crystal; space group; system; functional; remark; result; experiment
YGaN2; P3m1; -; HSE06; -; volume 14.7 Å³ per atom; -
Ag1 Br6 Cs2 Cu1; I4/mmm, No. 139; (100) surface plane, thickness t = 14.8 Å; HISS+SOC; -; ionisation energy 7.10 eV; -
Sr2ZnGa3Al4; P-4m2; -; r2SCAN+SOC; -; DOS within ~0.4 eV of EF 0.225 states/eV per atom; -
Au1 Cu7 Sn8; P2/m, No. 10; -; HSE06; -; DOS within ~0.4 eV of EF 0.284 states/eV per atom; -
Co3 Ge1 Mn2; P3̄m1, No. 164; (101̄0) surface plane, thickness t = 10.4 Å; GAM; doubtful: it includes the strain energy of another functional's geometry; surface formation energy 2.58 J m-2; -
h-BN; -; -; r2SCAN+rVV10; -; "calculated maximum bandgap in the neighbourhood of the Fermi energy 4.724 eV; calculated HOMO-LUMO energy gap ΔEHL 4.724 eV"; band gap = 6.4 eV (hexagonal, approximate)
Zr2Ti4CrN7; I4/mmm; -; MACE-MPA-0 (machine-learned potential); not the ground state; E_f -1.52 eV per atom; -
Ga3 Y4 Zn1; Imm2, No. 44; (100) surface plane, thickness t = 6.0 Å; HSE06; -; DOS within ~0.2 eV of EF 0.728 states/eV per atom; -